Calculated properties

When Ga4IrRu3 in Pmmm, No. 47 is calculated with r²SCAN (remark: metallic, and in good metals electrons carry most of the heat), the bulk over shear modulus is 2.25, the longitudinal sound speed is 5.57 km/s, the transverse sound speed is 2.94 km/s, the mean sound speed is 3.29 km/s, the Debye temperature is 411 K and the minimum lattice thermal conductivity is 1.1 W/(m K).
We ran r²SCAN on AuNiLaGe2 in I-4m2, No. 119 and found that its quadrupole coupling size (Ni) is 3.35 MHz, its highest NQR line (Ni) is 1.68 MHz, its field gradient Vzz (Ge) is 6.73 ×10²¹ V/m², its field gradient's asymmetry (Ge) is 0.71, its quadrupole coupling size (Ge) is 31.9 MHz and its highest NQR line (Ge) is 5.10 MHz.